PBE0-D3(BJ)//ωB97X-D3(BJ) gives the gas-phase dissociative electron attachment e⁻ + Cu(acac)(NCMe) → Cu(NCMe)⁻ (as loosely held pieces) + acac (NCMe: acetonitrile, acac: acetylacetonato) (remark: not checked against measurements) a 0 K thermochemical limit for the reaction of 2.91 eV. PBE0-D3(BJ)//ωB97X-D3(BJ) gives the gas-phase dissociative electron attachment e⁻ + BH3(py) → BH2(py)⁻ + H (py: pyridine) (remark: not checked against measurements) a 0 K thermochemical limit for the reaction of 2.46 eV. PBE0-D3(BJ)//ωB97X-D3(BJ) predicts that dissociative electron attachment to gas-phase SiF(NH2)3 forming NH2⁻ and SiF(NH2)2 (remark: not checked against measurements) has a 0 K thermochemical limit for the reaction of 4.15 eV. B2GP-PLYP-D3(BJ)//ωB97X-D3(BJ) gives the gas-phase dissociative ionization e⁻ + AlH3(NMe3) → AlH3 + NMe3⁺ + 2 e⁻ (remark: not checked against measurements) a 0 K thermochemical limit for the reaction of 9.08 eV. r²SCAN-D4//ωB97X-D3(BJ) predicts that the gas-phase ion-pair formation e⁻ + SiHMeCl → SiHCl⁻ + CH3⁺ + e⁻ (remark: not checked against measurements) has a 0 K thermochemical limit for the reaction of 11.37 eV. B2GP-PLYP-D3(BJ)//ωB97X-D3(BJ) gives the reaction Ga(O2CH)2(g) + e⁻ → Ga(O2CH)⁺(g) + O2CH⁻(g) + e⁻ (remark: not checked against measurements) a 0 K thermochemical limit for the reaction of 8.19 eV. CCSD(T)//ωB97X-D3(BJ) gives the gas-phase dissociative ionization e⁻ + Ga(PH3) → Ga⁺ + PH3 + 2 e⁻ (remark: not checked against measurements) a 0 K thermochemical limit for the reaction of 6.13 eV. PBE0-D3(BJ)//ωB97X-D3(BJ) predicts that the gas-phase dissociative electron attachment e⁻ + HfH3Cl → HfH2Cl + H⁻ (remark: not checked against measurements) has a 0 K thermochemical limit for the reaction of 2.63 eV. ωB97M-V//ωB97X-D3(BJ) predicts that the polar dissociation of an isolated SiHFI molecule to SiFI⁺ and H⁻ by electron impact (remark: not checked against measurements) has a 0 K thermochemical limit for the reaction of 10.51 eV. r²SCAN-D4//ωB97X-D3(BJ) predicts that the gas-phase ion-pair formation e⁻ + GeH2(NH3) → GeH2⁻ + NH3⁺ + e⁻ (remark: not checked against measurements) has a 0 K thermochemical limit for the reaction of 9.66 eV. PBE0-D3(BJ)//ωB97X-D3(BJ) gives the gas-phase EI fragmentation pathway C2HF + e⁻ → [CF]⁺ + CH + 2e⁻ (parent molecule: fluoroacetylene) a 0 K thermochemical limit for the reaction of 17.03 eV. r²SCAN-D4//ωB97X-D3(BJ) predicts that the reaction Ir(OAc)(g) + e⁻ → Ir⁻(g) + OAc(g) (remark: not checked against measurements; a ground state's spin is unsure) has a 0 K thermochemical limit for the reaction of 1.39 eV. ωB97M-V//ωB97X-D3(BJ) predicts that the reaction SiFCl2Br(g) + e⁻ → SiFClBr⁺(g) + Cl(g) + 2e⁻ (remark: not checked against measurements) has a 0 K thermochemical limit for the reaction of 12.74 eV. B2GP-PLYP-D3(BJ)//ωB97X-D3(BJ) predicts that the reaction P(SiH3)(g) + e⁻ → P⁻(g) + SiH3(g) (remark: not checked against measurements) has a 0 K thermochemical limit for the reaction of 1.93 eV. ωB97M-V//ωB97X-D3(BJ) predicts that the gas-phase dissociative electron attachment e⁻ + BMe(OtBu) → BMe + OtBu⁻ (remark: not checked against measurements) has a 0 K thermochemical limit for the reaction of 2.84 eV. B2GP-PLYP-D3(BJ)//ωB97X-D3(BJ) gives the gas-phase ion-pair formation e⁻ + Ru(PhEt)(dmbd) → Ru(dmbd)⁻ + PhEt⁺ + e⁻ (PhEt: ethylbenzene, dmbd: 2,3-dimethylbutadiene) (remark: not checked against measurements) a 0 K thermochemical limit for the reaction of 11.92 eV. B2GP-PLYP-D3(BJ)//ωB97X-D3(BJ) predicts that the gas-phase dissociative electron attachment e⁻ + WCl6 → WCl5 + Cl⁻ (remark: not checked against measurements) has a 0 K thermochemical limit for the reaction of -1.20 eV. B2GP-PLYP-D3(BJ)//ωB97X-D3(BJ) gives the gas-phase ion-pair formation e⁻ + WF5(NEtMe) → WF4(NEtMe)⁺ + F⁻ + e⁻ (remark: not checked against measurements) a 0 K thermochemical limit for the reaction of 8.74 eV. ωB97M-V//ωB97X-D3(BJ) predicts that the gas-phase ion-pair formation e⁻ + HfMe(NMe2)2 → Hf(NMe2)2⁺ + CH3⁻ + e⁻ (remark: not checked against measurements) has a 0 K thermochemical limit for the reaction of 8.74 eV. PBE0-D3(BJ)//ωB97X-D3(BJ) predicts that the process SrH2(g) + e⁻ → SrH(g) + H⁺(g) + 2e⁻ (remark: not checked against measurements) has a 0 K thermochemical limit for the reaction of 15.90 eV. PBE0-D3(BJ)//ωB97X-D3(BJ) gives the gas-phase ion-pair formation e⁻ + Li(MeCp) → Li⁺ + MeCp⁻ + e⁻ (remark: not checked against measurements) a 0 K thermochemical limit for the reaction of 7.37 eV. ωB97M-V//ωB97X-D3(BJ) predicts that the polar dissociation of an isolated FeF3 molecule to FeF2⁺ and F⁻ by electron impact (remark: not checked against measurements) has a 0 K thermochemical limit for the reaction of 10.99 eV. ωB97M-V//ωB97X-D3(BJ) gives the gas-phase dissociative electron attachment e⁻ + Al(tBu)Cl2 → AlCl2⁻ + tBu (remark: not checked against measurements) a 0 K thermochemical limit for the reaction of 0.66 eV. B2GP-PLYP-D3(BJ)//ωB97X-D3(BJ) gives the process GeF(NH2)3(g) + e⁻ → Ge(NH2)3(g) + F⁺(g) + 2e⁻ (remark: not checked against measurements) a 0 K thermochemical limit for the reaction of 22.98 eV.